Computed values

1. InGaZnO₄ (amorphous, low density, 4.75 g/cm³), O atom (neighbours Ga at 1.85 Å (which has 4 O), In at 2.09 Å (4 O), In at 2.39 Å (6 O); 3.19 Å from the defect) at an O vacancy (charge +1; the missing O was bonded to 3 In; nearest metals In at 2.0 Å, In at 2.3 Å, In at 2.4 Å, Ga at 3.3 Å and Ga at 3.7 Å): DFT-r2SCAN (remark: a learned potential made the glass; this form is never the stable one in HSE06) net s spin on the atom (in its PAW sphere) 0.005 electrons, net p spin on the atom (in its PAW sphere) 0.087 electrons
2. amorphous In-Ga-Zn oxide (In:Ga:Zn = 1:3:2), In atom (neighbours O at 2.06, 2.09, 2.16 and 2.24 Å; H at 2.25 Å; nearest metal Zn at 3.06 Å; 2.02 Å from the defect) at an O vacancy holding one H (charge 0; as H on metal; the missing O was bonded to 2 In and 1 Ga; nearest metals In at 1.7 Å, In at 2.0 Å, Ga at 2.2 Å, Zn at 3.4 Å and Zn at 3.5 Å): LAK on r2SCAN geometries (remark: a learned potential made the glass; this form is never the stable one in HSE06) net s spin on the atom (in its PAW sphere) 0.015 electrons, net p spin on the atom (in its PAW sphere) 0.021 electrons, net d spin on the atom (in its PAW sphere) 0.007 electrons
3. amorphous oxide of Ga and Zn in the atomic ratio 1:5, O atom (neighbours Zn at 1.96 Å (which has 4 O), Zn at 1.98 Å (4 O), Zn at 1.98 Å (4 O), Zn at 2.07 Å (4 O); 2.46 Å from the defect) with the most spin in its sphere at interstitial H (charge 0; as H on metal; nearest metals Zn at 1.7 Å, Zn at 1.8 Å, Zn at 3.1 Å, Zn at 3.3 Å and Ga at 3.3 Å): DFT-r2SCAN (remark: a learned potential made the glass; the structure isn't a minimum in HSE06; this form is never the stable one in HSE06) net s spin on the atom (in its PAW sphere) 0.004 electrons, net p spin on the atom (in its PAW sphere) 0.147 electrons
4. amorphous Ga-Zn oxide (Ga:Zn = 2:1), O atom (neighbours Ga at 1.81 Å (which has 4 O), Zn at 1.89 Å (3 O), Zn at 1.96 Å (4 O); 3.1 Å from the defect) at an O vacancy (charge +1; the missing O was bonded to 2 Ga and 1 Zn; nearest metals Zn at 1.9 Å, Ga at 2.1 Å, Ga at 2.3 Å, Ga at 3.5 Å and Zn at 3.8 Å): DFT-r2SCAN (remark: a learned potential made the glass; this form is never the stable one in HSE06) net s spin on the atom (in its PAW sphere) 0.006 electrons, net p spin on the atom (in its PAW sphere) 0.052 electrons
5. glassy Ga₂O₃, O atom (neighbours Ga at 1.82 Å (which has 4 O), Ga at 1.88 Å (4 O), Ga at 1.98 Å (5 O); 2.35 Å from the defect) at interstitial H (charge 0; as unbonded H; nearest metals Ga at 2.4 Å, Ga at 2.7 Å, Ga at 2.8 Å, Ga at 2.9 Å and Ga at 3.0 Å): HSE06 on r2SCAN geometries (remark: a learned potential made the glass; this form is never the stable one in HSE06) net s spin on the atom (in its PAW sphere) 0.005 electrons, net p spin on the atom (in its PAW sphere) 0.041 electrons
6. amorphous oxide of In and Ga in the atomic ratio 1:5, H atom (neighbours Ga at 2.07 Å (which has 5 O), Ga at 2.07 Å (4 O); nearest O at 2.23 and 2.26 Å) with the most spin in its sphere at interstitial H (charge 0; as H on metal; nearest metals Ga at 2.1 Å, Ga at 2.1 Å, Ga at 2.6 Å, Ga at 3.0 Å and Ga at 3.1 Å): DFT-r2SCAN (remark: a learned potential made the glass; this form is never the stable one in HSE06) net s spin on the atom (in its PAW sphere) 0.312 electrons